When Rh(cod)(Cp)* + O* → Rh(cyclo[CH2CH2CHCHCH2CHCHCH])(Cp)* + OH* on Rh(100) (cod: 1,5-cyclooctadiene) is calculated with harmonic transition-state theory on RPBE//rev-vdW-DF2 (remark: an adsorbate's ring lies on the surface, and has nearly left its metal; a lower path, on which other bonds change too, may exist), the log10 of the backward rate constant in s⁻¹ (300 °C, per site at unit coverages) is -5.1. We ran harmonic transition-state theory on r²SCAN+rVV10//rev-vdW-DF2 on the reaction Ir(EtCp)(chd)* → Ir(cyclo[C(CHCH3)CHCHCHCH])(chd)* + H* on Ir(111) (chd: 1,3-cyclohexadiene) (remark: the same calculation in rev-vdW-DF2 missed its lab check on barriers; an adsorbate's ring lies on the surface, and has nearly left its metal) and found that its log10 of the backward rate constant in s⁻¹ (300 °C, per site at unit coverages) is -19.7. When the reaction NH3* + I* → NH2* + HI* on Mo(321) precovered with 6.3 I per nm² (1.11 nm² cell) is calculated with harmonic transition-state theory on RPBE//rev-vdW-DF2 (remark: an adsorbed state may be short-lived), the log10 of the backward rate constant in s⁻¹ (300 °C, per site at unit coverages) is 8.0. We ran harmonic transition-state theory on optB88-vdW//rev-vdW-DF2 on the step in which adsorbed MoOCl4 and adsorbed SiI3 react to give adsorbed MoOCl3 and adsorbed SiClI3 on Si-terminated Mo5Si3(110) (remark: the same calculation in rev-vdW-DF2 missed its lab check on barriers; a bond is so stretched that an adsorbate may be little more than its pieces; a much lower path may exist; the path's real top is probably higher; only an estimate, as no saddle converged) and found that its log10 of the backward rate constant in s⁻¹ (300 °C, per site at unit coverages) is -15.7.